Simulation summary

| Formula | Symmetry | Method | Remark | ΔH_f [eV per atom] |
|---|---|---|---|---|
| NaLi2Se8S | Imm2 | DFT-r2SCAN | - | -0.44 |
| TiW2NbC2 | Pm | r²SCAN+rVV10 | - | -0.46 |
| LiCu2VS4 | P-42m | DFT-PBEsol | - | -0.79 |
| Zr2MoPt | Fm-3m | LAK | - | -0.60 |
| La2Pd2Si | Immm | PET-OMAD-S (machine-learned potential) | - | -0.92 |
| InGaAl3As5 | Imm2 | DFT-PBEsol | - | -0.35 |
| TlIn3H4Se4 | P1 | r²SCAN+D3(BJ) | - | -0.36 |
| ordered In0.4Al0.6P0.8As0.2 | R3m | r²SCAN+D4 | doubtful: it includes the strain energy of another functional's geometry | -0.53 |